Within HSE, Fe replacing Sn (FeSn) in IrSn (P-3m1, No. 164) (on 1 of 18 sublattice sites) (remark: doubtful: it includes the strain energy of another functional's geometry) is found to have an energy of substitution of 1.76 eV.

Pd replacing Pt (PdPt) in FePtCu2 (I-4m2, No. 119) (on 1 of 8 sublattice sites) was studied in r²SCAN+rVV10 (remark: doubtful: it includes the strain energy of another functional's geometry), where its energy of substitution equals 0.45 eV.